First-principles data

Compound	Symmetry	System	Theory	Remark	Result
amorphous In-Ga-O with In:Ga = 2:1	-	O vacancy (charge +1; the missing O was bonded to 2 In and 1 Ga; nearest metals In at 1.8 Å, In at 2.1 Å, Ga at 2.6 Å, Ga at 3.2 Å and Ga at 3.4 Å)	DFT (r2SCAN)	not checked against measurements; a learned potential made the glass; this form is never the stable one in HSE06	standard deviation of the whole ESR pattern from In, Ga and H hyperfine splittings 429.1 mT; standard deviation of the whole ESR pattern from In, Ga and H hyperfine splittings (without the nucleus that adds most) 49.1 mT; participation ratio of the spin (as a share of a cell of about 180 atoms) 0.037
SiI$_{3}$CH$_{3}$ adspecies on the Si termination of C54 TiSi$_{2}$(111)	-	-	r2SCAN+rVV10//rev-vdW-DF2	the same calculation in rev-vdW-DF2 missed its lab check on binding energies	harmonic free energy of adsorption at 10 Pa (200 °C) 0.69 eV; harmonic free energy of adsorption at 10 Pa (300 °C) 0.95 eV; harmonic free energy of adsorption at 10 Pa (400 °C) 1.22 eV
the gas-phase dissociative electron attachment e⁻ + AlCl(NH2) → AlCl⁻ + NH2	-	-	B2GP-PLYP-D3(BJ)//ωB97X-D3(BJ)	not checked against measurements	thermochemical threshold energy at 0 K 2.40 eV
β-Si3N4	P63/m	Al on Si's site, charge -1, no free-carrier scattering, 1e20 defects/cm³	PBEsol (partly with r2SCAN force constants) + T-matrix and Boltzmann transport	the same calculation in r2SCAN missed its lab check on dopants that give free carriers; the defect's scattering is probably a little low; this method makes the pure crystal's conductivity far too high	lattice thermal conductivity at 300 K (perpendicular to c) 94.4 W/(m K); lattice thermal conductivity at 300 K (along c) 202 W/(m K)
gas-phase reaction MeCpH → cyclo[C(CH2)CHCHCHCH] + H2	-	MeCpH: 1-methylcyclopentadiene	CCSD(T)//PBE0-D3(BJ)	not checked against measurements	reaction enthalpy at 298 K 117.0 kJ/mol
3C-SiC	F-43m	Ba on Si's site, charge +2, 4 unpaired electrons	hybrid DFT (HSE06)	-	distance from Ba to C (the 4 nearest C) 2.37 Å; stretching force constant between Ba and C (the 4 nearest C) 7.4 eV/Å²
wurtzite GaN doped with 16.7% B on the cation sites	-	film orientation (0001), biaxial strain +1%, one Ga$_{40}$B$_{8}$N$_{48}$ SQS, switching path: uniform, via layered hexagonal	r2SCAN+rVV10	-	spontaneous polarization (half the charge switched along c) 139.9 μC/cm²; mean travel of the anions relative to the cations 1.214 Å; effective charge of an anion over its travel -2.99 e
amorphous InGaZnO4 (cooled at 270 K/ps)	-	O atom (neighbours In at 2.06 Å (which has 4 O), In at 2.09 Å (6 O), Zn at 2.14 Å (5 O); 3.47 Å from the defect) at an O vacancy holding one H (charge 0; as H on metal; the missing O was bonded to 1 In, 1 Ga and 1 Zn; nearest metals Zn at 1.7 Å, In at 2.1 Å, Ga at 2.5 Å, Zn at 3.2 Å and Zn at 3.5 Å)	LAK on r2SCAN geometries	not checked against measurements; a learned potential made the glass; this form is never the stable one in HSE06	isotropic ¹⁷O hyperfine coupling -69.0 MHz; principal ¹⁷O hyperfine value (smallest in size) -48.0 MHz; principal ¹⁷O hyperfine value (middle in size) -49.0 MHz; principal ¹⁷O hyperfine value (largest in size) -110 MHz
O-site vacancy in amorphous quaternary In–Ga–Zn–O, In:Ga:Zn = 1:3:6	-	Fermi level at the conduction band edge, relative to ½O$_{2}$	DFT (r2SCAN)	a learned potential made the glass; not checked against measurements	standard deviation over sites of the formation energy (charge +2) 0.61 eV
reaction Co(acac)3* + H* → Co(acac)2* + Hacac* on Co/Si-terminated CoSi(100)	-	Hacac: acetylacetone (enol), acac: acetylacetonate	rev-vdW-DF2	the saddle is only one stage's, and another may be higher; DFT didn't follow the whole path	Co-O distance in the transition state (breaking bond) 1.96 Å; O-H distance in the transition state (forming bond) 1.29 Å; magnitude of the transition state's imaginary frequency (rigid slab) 1267 cm-1; net Bader charge on the adsorbate in the transition state -0.80 e; zero-point correction to the forward barrier -0.08 eV
SiCl$_{3}$F on Si-terminated CoSi$_{2}$(111)	-	-	rev-vdW-DF2	-	F-Si bond length within the adsorbate 1.59 Å; Si-Cl bond length within the adsorbate 2.03 Å
dangling bond on a Si atom back-bonded to three Si atoms, with H added, near the interface between HfO$_{2}$ and Si(001)	-	distance from interface 2 0.7 Å, within Si, underside (001) face adjoining HfO$_{2}$	DFT (r2SCAN)	one site in one model; a lower structure may be missing; the same calculation in HSE06 missed its lab check	binding energy (positive if bound) relative to interstitial H 7.9 Å into the Si (Fermi level at the VBM of Si) 2.01 eV; binding energy (positive if bound) relative to interstitial H 7.9 Å into the Si (Fermi level at mid-gap of Si) 2.01 eV; binding energy (positive if bound) relative to interstitial H 7.9 Å into the Si (Fermi level at the CBM of Si) 1.63 eV
reaction Ru(cymene)(chd)(g) → Ru(s) + cyclo[C(C(CH2)(CH3))CHCHC(CH3)CHCH](g) + C6H6(g) + 2 H2(g)	-	chd: 1,3-cyclohexadiene, cymene: p-cymene	ωB97M-V with measured sublimation enthalpies	this method missed its lab check	reaction enthalpy at 298 K -0.01 eV
otherwise H-passivated Si(001)-(2×1) surface	-	gain peak (mostly the Si-H stretch of SiH bonded to Ge and two Si) in the infrared difference spectrum (after less before, reacting groups only, field normal to the surface, 20 cm-1 line width) of the step SiH4(g) → SiH3* + H* (at the two atoms of one dimer (bare Si and bare Ge)), simulation cell of 2.4 nm²	r2SCAN+rVV10	not checked against measurements; this method's intensities are noisy on Si and Ge, and weak ones by twofold or more; the product may have lower forms	infrared intensity gained (per cell, as that of one line of the same height) 14 km/mol
AlCpCl2 adsorbed on Al/Rh-terminated RhAl(110)	-	-	detailed balance with unit sticking on RPBE//rev-vdW-DF2	the same calculation in rev-vdW-DF2 missed its lab check on binding energies	log10 of the desorption rate constant in s⁻¹ (200 °C) 9.7; log10 of the desorption rate constant in s⁻¹ (300 °C) 11.3; log10 of the desorption rate constant in s⁻¹ (400 °C) 12.4
polar Pca2₁ phase of Hf$_{0.5}$Zr$_{0.5}$O$_{2}$ with 9.38 cat.% Pb and compensating vacancies on 4.69% of O sites	-	zero stress, single Zr$_{15}$Hf$_{14}$Pb$_{3}$O$_{61}$ SQS, homogeneous polarization switching via Pbcm, O ions crossing the cation planes	r2SCAN+rVV10	-	volume per cation site (at the transition state) 33.48 Å³; calculated band gap (at the transition state) 3.19 eV
the reaction CH3CCH* → CH3CC* + H* on Al/Ir-terminated IrAl(110)	-	-	rev-vdW-DF2	this method missed its lab check	activation barrier from the adsorbed reactant 1.53 eV; energy of the transition state relative to the gas-phase reactant -1.16 eV
gas-phase DI channel e⁻ + ReI$_{5}$ → 2e⁻ + ReI$_{4}$⁺ + I	-	-	B2GP-PLYP-D3(BJ)//ωB97X-D3(BJ)	not checked against measurements	thermochemical threshold energy at 0 K 8.87 eV
outward C diffusion at W(110)	-	C areal density 1.8 nm⁻², from the energetically preferred site 2.15–4.3 Å below the surface to that in the top 2.15 Å	RPBE + harmonic transition-state theory on rescaled rev-vdW-DF2 geometries and vibrations	-	log10 of the rate constant in s⁻¹ (200 °C) -4.8; log10 of the rate constant in s⁻¹ (300 °C) -1.7; log10 of the rate constant in s⁻¹ (400 °C) 0.5
ScAl	Pm-3m	H trapped at a vacancy of Sc, H next to 2 Al and 3 Sc	PBEsol on rescaled r2SCAN geometries	not checked against measurements	binding energy of interstitial H to the vacancy (positive if they attract, without zero-point energy) 0.07 eV; binding energy of interstitial H to the vacancy (positive if they attract, with zero-point energy from r2SCAN) 0.05 eV
gas-phase reaction Al(CH3CH(CH2)CH3)Br2 → Al(CH3)Br2 + CH3CHCH2	-	-	transition-state theory on r2SCAN-D4//PBE0-D3(BJ) with Lindemann falloff	the same calculation in ωB97M-V missed its lab check on main-group rates	log10 of the rate constant in s⁻¹ (300 °C, in 100 Pa of N2) 0.8
hydrolysis of the Si–Ge bond in the SiGe cluster model Si(GeH$_{3}$)$_{2}$F-GeH$_{3}$ by H2O in aqueous solution	-	associative reaction in pure water with 3 more waters included explicitly	r2SCAN-D4/SMD//B3LYP-D4	this method missed its lab check; the change with temperature is unreliable; ωB97M-V's barriers for Ge and SiGe are far above those from measured etch rates	log10 of the Eyring rate per bond in s⁻¹ (80 °C, in pure water) -0.2; log10 of the Eyring rate per bond in s⁻¹ (160 °C, in pure water) 0.7
reaction MoHCp2* → MoH(Cp)* + (Cp)* on Mo(111)	-	-	harmonic transition-state theory on rev-vdW-DF2	this method missed its lab check on barriers; the barrier may be too low, as DFT didn't follow the whole path; the barrier may be far too high, as the path may not begin at the reactant's lowest pose	log10 of the forward rate constant in s⁻¹ (200 °C) 6.9; log10 of the forward rate constant in s⁻¹ (300 °C) 7.8; log10 of the forward rate constant in s⁻¹ (400 °C) 8.5; log10 of the backward rate constant in s⁻¹ (300 °C, per site at unit coverages) 1.8
sulfur substituting for germanium in a free-standing black-phosphorus-like puckered GeS monolayer	-	-	rev-vdW-DF2	one charge is never the lowest in HSE06 (negative U); an unsure charge correction; such values missed their lab check	transition level above valence band (-1/-2) 1.22 eV; transition level below conduction band (-1/-2) 0.43 eV; transition level relative to the vacuum level (-1/-2) -3.93 eV
Ta$_{6}$Zn$_{7}$	R-3m	r2SCAN-relaxed structure	r2SCAN+SOC	-	mean Fermi velocity 3.41 ×10⁵ m/s
B1-phase ZnO with Cd occupying 4.17% of cation sites	-	zero external stress, random alloy modelled by one Zn$_{46}$Cd$_{2}$O$_{48}$ SQS	DFT-LDA	the same calculation in r2SCAN+rVV10 missed its lab check	energy relative to the wurtzite phase 213.3 meV per formula unit
OH-terminated amorphous HfO$_{2}$ (6.7 OH nm⁻²)	-	reaction O-H* + MoCl5 → O-MoCl4* + HCl at a full inhibitor layer of (dimethylamino)trimethylsilane (bound by SiMe3(NMe2) + H* → SiC3H9* + C2H7N; 2.5 per nm²), less one molecule per cell,, supercell area of 1.19 nm²	HSE06-D3(BJ)//r2SCAN+rVV10	not checked against measurements; from a constrained structure, not a true saddle; one patch of a glass that a learned potential made; the true top may be higher	transition-state energy (relative to the separated reactants) -0.43 eV; activation barrier (from the adsorbed state) 2.18 eV; shift of the transition-state energy by the inhibitor (inhibited less uninhibited surface, each at its best site) 1.93 eV
elemental tantalum	Im-3m	manganese interstitial	DFT (r2SCAN)	-	Bader charge of Mn -1.05 e; magnetic moment of Mn 0.0 μB; relaxation volume 16.8 Å³; shortest Mn-Ta distance 2.19 Å
w-aluminium nitride	-	ruthenium at the aluminum position, N↑ − N↓ equivalent to 1 μB at q = 0 and 2 μB at q = -1	DD-r2SCAN	the spin is unsure; such values missed their lab check	emission width at 0 K (electron capture at charge 0) 0.59 eV; emission width at 0 K (hole capture at charge -1) 0.57 eV
OH-terminated amorphous SiO$_{2}$ (4.1 OH nm⁻²)	-	inhibitor layer of trimethoxy(propyl)silane (bound by Si(nPr)(OMe)3 + H* → SiC5H13O2* + CH4O), supercell area 1.45 nm², surface density 0.7 molecules per nm²	r2SCAN+rVV10	one patch of a glass that a learned potential made; the slab has a lower form; this layer may not form	mean length of the Si-O bonds to the surface 1.64 Å; mean Bader charge of a molecule's largest adsorbed fragment 0.90 e; change in the cell's dipole moment from the uninhibited surface (positive if its positive end points outward) -0.02 e Å
gaseous TaCl4	-	name: tantalum tetrachloride	ωB97M-V//ωB97X-D3(BJ)	-	Ta 5d share of the orbital emptied by vertical ionization 65 %; Cl 3p share of the orbital emptied by vertical ionization 26 %; share of the orbital emptied by vertical ionization that lies outside the free atoms' occupied shells 6 %; root-mean-square radius of the orbital emptied by vertical ionization 1.7 Å
an O vacancy near the interface of amorphous Al2O3 on amorphous In3GaZn2O8	-	1.3 Å into the amorphous Al2O3 from interface 1, total charge +2, reaction: H in the O vacancy + H on a nearby anion → the vacancy + H2	HISS	one path at one site in one model; an end point may not be fully relaxed; may include a change elsewhere in the stack; the path dips below its start; not checked against measurements	forward barrier 0.16 eV; reaction energy (final less initial state) -0.29 eV